First-principles data

Calculations on tetragonal Zr$_{6}$WPt (I4/mmm) (uniaxial strain ∥ [110]: -1.6%) with PET-MAD-S 1.6 (machine-learned potential) yield an energy relative to the unstrained cell of 1.726 meV/atom and a uniaxial stress, positive in tension of -1.678 GPa.

With PET-MAD-S 1.6 (machine-learned potential), we obtain for triclinic Ti$_{4}$Ta$_{4}$CrMo (P-1) ((001)-plane biaxial strain: -3.6%, cell clamped out of plane) an energy relative to the unstrained cell of 43.97 meV/atom and a mean in-plane stress, positive in tension of -12.42 GPa.

Calculations on cubic CdO2 (Pa-3) (-2.4% biaxial strain in the (110) plane) with vdW-DF-C09 yield an energy relative to the unstrained cell of 6.650 meV/atom and a mean in-plane stress, positive in tension of -3.493 GPa.

Calculations on orthorhombic ordered In$_{0.6}$Ga$_{0.4}$P$_{0.8}$As$_{0.2}$ (Imm2) ((001) plane strained biaxially by -0.5%) with GGA-PBEsol yield an energy relative to the unstrained cell of 0.376 meV/atom and a mean in-plane stress, positive in tension of -0.512 GPa.

Calculations on hexagonal RbBrF$_{2}$ (P6$_{3}$/mmc) ((0001) plane strained biaxially by +1%) with r²SCAN yield an energy relative to the unstrained cell of 0.307 meV/atom and a mean in-plane stress, positive in tension of 0.182 GPa.

With r²SCAN, we obtain for rhombohedral RbScTe$_{2}$ (R-3m) (uniaxial strain ∥ [1-100]: +1%) an energy relative to the unstrained cell of 0.500 meV/atom and a uniaxial stress, positive in tension of 0.466 GPa.

With MEAM (force field), we obtain for trigonal Pt$_{7}$Ni$_{2}$ (P-31m) ((11-20) plane strained biaxially by +1.6%) an energy relative to the unstrained cell of 6.791 meV/atom and a mean in-plane stress, positive in tension of 4.667 GPa.

Calculations on LuTaS4 (C2/c) (+1.5% uniaxial strain along [001]) with PET-MAD-S 1.6 (machine-learned potential) yield an energy relative to the unstrained cell of 1.892 meV/atom and a uniaxial stress, positive in tension of 1.937 GPa.

With GGA-PBEsol, we obtain for trigonal Al$_{2}$B$_{6}$N$_{5}$P$_{3}$ (P3m1) ((0001) plane strained biaxially by -3%) an energy relative to the unstrained cell of 25.88 meV/atom and a mean in-plane stress, positive in tension of -15.19 GPa.

With GGA-PBEsol, we obtain for tetragonal PtS (P4$_{2}$/mmc) (under +1.5% shear between [001] and [100]) an energy relative to the unstrained cell of 0.360 meV/atom and a shear stress of 0.421 GPa.

With GGA-PBEsol, we obtain for BaTa2O6 (P-31m) (+1.5% biaxial strain in the (11-20) plane) an energy relative to the unstrained cell of 2.747 meV/atom and a mean in-plane stress, positive in tension of 1.894 GPa.

With CHGNet 0.3.0 (machine-learned potential), we obtain for V2MoO8 (Cmm2) (+1% uniaxial strain along [001]) an energy relative to the unstrained cell of 0.236 meV/atom and a uniaxial stress, positive in tension of 0.411 GPa.

Calculations on orthorhombic SiC (Imm2) ((100)-plane biaxial strain: +1.6%, cell clamped out of plane) with GGA-PBEsol yield an energy relative to the unstrained cell of 9.274 meV/atom and a mean in-plane stress, positive in tension of 8.361 GPa.

Calculations on rhombohedral ordered In$_{0.2}$Ga$_{0.8}$P (R3m) (uniaxial strain ∥ [0001]: -2%) with GFN1-xTB (tight binding) yield an energy relative to the unstrained cell of 3.543 meV/atom and a uniaxial stress, positive in tension of -2.469 GPa.

Calculations on rhombohedral BaTiO3 (R3m) (+3% biaxial strain in the (10-10) plane) with r²SCAN yield an energy relative to the unstrained cell of 12.71 meV/atom and a mean in-plane stress, positive in tension of 5.225 GPa.

Calculations on AgAlO2 (Pna21) (+4.5% uniaxial strain along [001], other dimensions held) with r²SCAN yield an energy relative to the unstrained cell of 15.63 meV/atom and a uniaxial stress, positive in tension of 8.645 GPa.

Calculations on AgInAt4 (I-4) (-1.6% biaxial strain in the (001) plane) with r²SCAN yield an energy relative to the unstrained cell of 0.543 meV/atom and a mean in-plane stress, positive in tension of -0.125 GPa.

With r2SCAN-L, we obtain for orthorhombic ordered Cd$_{0.25}$Zn$_{0.75}$Se$_{0.75}$Te$_{0.25}$ (Pmm2) (uniaxial strain ∥ [010]: +2.4%) an energy relative to the unstrained cell of 2.819 meV/atom and a uniaxial stress, positive in tension of 1.430 GPa.

Calculations on monoclinic Au$_{3}$Ag$_{2}$ (C2/m) ((001) plane strained biaxially by +1.2%) with SevenNet-l3i5 (machine-learned potential) yield an energy relative to the unstrained cell of 1.219 meV/atom and a mean in-plane stress, positive in tension of 0.891 GPa.

With r²SCAN, we obtain for tetragonal LaLuV$_{2}$O$_{8}$ (I-4m2) ((001)-plane biaxial strain: +1%, cell clamped out of plane) an energy relative to the unstrained cell of 2.295 meV/atom and a mean in-plane stress, positive in tension of 2.545 GPa.

With PET-OMat-S (machine-learned potential), we obtain for nine-layer rhombohedral BaRuO$_{3}$ (uniaxial strain ∥ [11-20]: -2.4%) an energy relative to the unstrained cell of 3.306 meV/atom and a uniaxial stress, positive in tension of -3.217 GPa.

With PET-MAD-S 1.6 (machine-learned potential), we obtain for ZnCdSn2P2As2 (C2) (+2% uniaxial strain along [001]) an energy relative to the unstrained cell of 1.609 meV/atom and a uniaxial stress, positive in tension of 1.043 GPa.

Calculations on orthorhombic Ca$_{3}$MgO$_{4}$ (Cmmm) (uniaxial strain ∥ [001]: +1.6%) with GGA-PBEsol yield an energy relative to the unstrained cell of 1.878 meV/atom and a uniaxial stress, positive in tension of 2.972 GPa.

Calculations on MnAlF5 (Immm) (+1.6% biaxial strain in the (100) plane) with CHGNet 0.3.0 (machine-learned potential) yield an energy relative to the unstrained cell of 3.297 meV/atom and a mean in-plane stress, positive in tension of 2.493 GPa.

With GFN1-xTB (tight binding), we obtain for alpha-Sn (Fd-3m) (+1.5% biaxial strain in the (001) plane) an energy relative to the unstrained cell of 2.846 meV/atom and a mean in-plane stress, positive in tension of 0.856 GPa.

Calculations on PtSSe (C2/m) (+2.4% biaxial strain in the (100) plane) with PET-OMat-S+D3(BJ) (machine-learned potential) yield an energy relative to the unstrained cell of 13.45 meV/atom and a mean in-plane stress, positive in tension of 4.212 GPa.

With DFT-LDA, we obtain for RbO2Cl (Cmcm) (+1.8% shear strain between [001] and [100]) an energy relative to the unstrained cell of 0.197 meV/atom and a shear stress of 0.159 GPa.

With PET-OMat-S+D3(BJ) (machine-learned potential), we obtain for AlP (P42/mnm) (+3% biaxial strain in the (100) plane, other dimensions held) an energy relative to the unstrained cell of 21.21 meV/atom and a mean in-plane stress, positive in tension of 5.094 GPa.

With DFT-LDA, we obtain for trigonal In$_{4}$N$_{2}$PSb (P3m1) ((0001) plane strained biaxially by -3%) (remark: doubtful) an energy relative to the unstrained cell of 14.61 meV/atom.

With PET-OMat-S+D3(BJ) (machine-learned potential), we obtain for tetragonal ordered AlAs$_{0.8}$Sb$_{0.2}$ (I-4m2) (uniaxial strain ∥ [001]: -0.5%) an energy relative to the unstrained cell of 0.127 meV/atom and a uniaxial stress, positive in tension of -0.328 GPa.

With MACE-MPA-0 (machine-learned potential), we obtain for MgZn2In2Se6 (P1) (+2% biaxial strain in the (100) plane) an energy relative to the unstrained cell of 4.046 meV/atom and a mean in-plane stress, positive in tension of 1.147 GPa.

With r²SCAN, we obtain for rhombohedral Sc$_{5}$Al$_{2}$N$_{7}$ (R-3m) ((0001) plane strained biaxially by +0.5%) an energy relative to the unstrained cell of 0.890 meV/atom and a mean in-plane stress, positive in tension of 2.690 GPa.